First-principles data

Crystal & Symmetry & System & observed & Functional & Result \\
\hline
Ba2CuAlS4 & I-4, #82 & - & - & HSE06 & formation energy from the elements -1.58 eV per atom \\
NaNi2MnO6 & C2, #5 & - & - & r2SCAN+U & calculated direct band gap 1.18 eV \\
Cs2KLiBr4 & P21212 & - & - & r2SCAN+rVV10 & formation energy from the elements -1.91 eV per atom \\
RbKCoO3 & Cmcm, #63 & - & - & r2SCAN+U & largest atom-resolved magnetic moment 2.16 μ_B; μ0M 0.00 T; E(lowest non-FM order) − E(FM) -35 meV per magnetic atom \\
Rb2CuTaS4 & Fddd, #70 & - & - & an optimally tuned hybrid (PBE-based, with a spin-orbit correction) & offset of the lowest direct gap above the band gap, calculated with the optimally tuned hybrid 0.19 eV \\
RhNbO4 & I41md, #109 & - & - & DD-r2SCANH with spin-orbit coupling & offset of the lowest direct gap above the band gap computed with DD-r²SCANH 0.02 eV \\
gallium orthovanadate (GaVO4) & Fd-3m, #227 & - & - & HSE06 & calculated bandgap 4.58 eV \\
CeCo3B2 & P6/mmm, #191 & - & - & r2SCAN & total magnetic moment per atom 0.00 μ_B/atom \\
BaMg2Rh4Ge2 & P4/mmm, #123 & - & - & r2SCAN & formation energy from the elements -0.63 eV per atom \\
Bi2Sn2Se2S3 & P-3m1 & - & - & r2SCAN+rVV10 & volumetric mass density 6.37 g/cm^3; decomposition energy (negative if stable) 40 meV atom⁻¹; cohesive energy (E_coh) 3.40 eV per atom \\
MgZnSi2P4 & Pc, #7 & - & - & r2SCAN & formation energy from the elements -0.45 eV per atom \\
Cs2TaI7 & Fm-3m & - & - & r2SCAN+rVV10 & mean atomic volume 51.1 A^3/atom \\
Hf2Ta2O9 & P-1, #2 & - & - & r2SCAN & formation energy from the elements -3.37 eV per atom \\
Pd2MnGe & P63/mmc, #194 & - & Pd2MnGe (L21, Fm-3m): saturation moment per atom = 0.8 μB (spontaneous magnetisation at 4.2 or 5 K) & r2SCAN & largest atom-resolved magnetic moment 4.28 μ_B; μ0M 0.00 T; spin polarization ratio at the Fermi energy (absolute value) 0.0 %; E(lowest non-FM order) − E(FM) -5 meV per magnetic atom \\
RbCr2F6 & C2 & - & - & r2SCAN+U & calculated bandgap 1.46 eV \\
MgSiO3 post-perovskite & Cmcm & - & MgSiO3 (enstatite, Pbca): band gap = 8.8 eV (300 K, normal-incidence specular reflectance); MgSiO3 (phase not stated): density = 3.18 g/cm³ (given as specific gravity) & r2SCAN0 & calculated direct band gap 8.72 eV; volumetric mass density 4.20 g/cm^3; decomposition energy (negative if stable) 241 meV atom⁻¹ \\
URh2Si2 & I4/mmm, #139 & - & - & PBE & total magnetic moment per atom 0.00 μ_B/atom \\
Ce3PuO8 & Cmmm & - & - & r2SCAN & volumetric mass density 8.23 g/cm^3; decomposition energy (negative if stable) 2 meV atom⁻¹; cohesive energy (E_coh) 6.84 eV per atom \\
Cs2Ce(PO4)2 & P-3m1, #164 & compare: mixture & - & PBEsol against the same mixture & PBEsol energy relative to the mixture of competing phases -28 meV atom⁻¹ \\
Li2FeH4 & I4/mmm, #139 & - & - & r2SCAN & total magnetic moment per atom 0.00 μ_B/atom \\
TeSe2 & C2/m, #12 & - & - & r2SCAN+rVV10 & total magnetic moment per atom 0.00 μ_B/atom \\
HfAuAl & F-43m, #216 & - & - & HSE06 & calculated bandgap 0.95 eV \\
MnScF6 & C2/m, #12 & - & - & r2SCAN & volumetric mass density 2.38 g/cm^3; decomposition energy (negative if stable) 40 meV atom⁻¹; cohesive energy (E_coh) 5.08 eV per atom \\
KIrCl2F4 & C2/c, #15 & - & - & r2SCAN & formation energy from the elements -1.75 eV per atom \\